Calculated properties

1. CsCl-type AlRu, biaxially strained by -1% in the (111) plane: GGA-PBEsol lowest ω_opt(Γ) (< 0 if imaginary) 314.8 cm-1
2. SnFe6Ge2Si3 [P3m1, trigonal], uniaxial [0001] strain of +3.6%: GGA-PBEsol (remark: doubtful) strain energy 10.49 meV atom⁻¹